Calculated properties

TaFeNiAl (I-4m2) by HISS -> density of electronic states g(E) within roughly 0.4 eV on either side of the Fermi level 0.150 states/eV per atom, DOS spin polarization near E$_{F}$ 82.77 %, maximum site-projected spin moment 1.709 μ_B
Be2Ge2P3Sb (C2), on the lattice of Be2Ge2P3As by HSE06 -> computed E$_{g}$ 0.90 eV
C$_{2}$Cl$_{4}$S$_{2}$ (P2$_{1}$/c, No. 14), under 3 GPa pressure by PET-OMat-S+D3(BJ) (machine-learned potential) -> atomic volume 18.5 A^3/atom
K$_{2}$CaTiS$_{4}$ (P2/m, No. 10) by vdW-DF2 -> lowest optical-branch frequency at the BZ center (negative for an imaginary mode) -172.9 cm-1
Ca3SeC3 (Cmmm), +1.5% uniaxial strain along [010], other dimensions held by PET-MAD-S 1.6+D3(BJ) (machine-learned potential) -> lowest optical-branch frequency at the BZ center (negative for an imaginary mode) 51.16 cm-1
MnAg$_{2}$ (P4/nmm, No. 129) by r2SCAN (remark: not the ground state) -> magnetic moment per atom 1.29 Bohr magnetons per atom
CoNi$_{3}$Ag$_{2}$ (P2/m, No. 10) by PBEsol+DMFT -> largest local d moment surviving at long times in the paramagnet 1.579 μ_B, largest equal-time local magnetic moment of any d shell 1.841 μ_B
Ag2Al2S3O (Pc) by DD-RSH-CAM -> computed E$_{g}$ 3.38 eV
HfIrCoAl (F$\bar{4}$3m, No. 216) by MN12-SX -> computed E$_{g}$ 0.00 eV
LiTaRuPb (F$\bar{4}$3m, No. 216) by PBEsol -> bulk elastic modulus 162 GPa
In$_{3}$GaP$_{3}$As (Pmm2, No. 25) by r2SCAN (remark: without LO-TO splitting) -> highest Γ-point phonon frequency 345 cm-1
KNa$_{2}$Sb (Fm$\bar{3}$m, No. 225) by PBEsol -> lowest optical-branch frequency at the BZ center (negative for an imaginary mode) 91.40 cm-1, directionally averaged lattice thermal conductivity κ$_{L}$ at 300 K 1.164 W m-1 K-1, directionally averaged lattice thermal conductivity at 300 K without isotope scattering 1.165 W m-1 K-1
LaSc$_{3}$N$_{4}$ (P4/mmm, No. 123), lattice parameters set to YSc$_{3}$N$_{4}$ values by BLYP -> computed E$_{g}$ 0.00 eV
orthorhombic Au2Ru2MoTa (Amm2, No. 38) by r2SCAN+SOC -> density of electronic states g(E) within roughly 0.4 eV on either side of the Fermi level 0.616 states/eV per atom
BaMnSn (P4/nmm, No. 129) by PET-OMat-S (machine-learned potential) -> atomic volume 31.7 A^3/atom
WPt2Cu (Pmmm) by HSE06 -> atomic volume 14.4 A^3/atom